First-principles data

Within PBEsol+D3(BJ)-ATM, Ga3Al3P4N2 (space group P3m1) (-1.2% biaxial strain in the (11-20) plane) is found to have a volume of 16.2 Å³/atom.
When unstrained Sr2Nb2O7 (layered perovskite, Cmc21) is measured, the band gap is 3.9 eV. Within HSE06, Sr2Nb2O7 (space group Cmc21) (-2.4% uniaxial strain along [001], other dimensions held) is found to have a calculated band gap of 4.10 eV.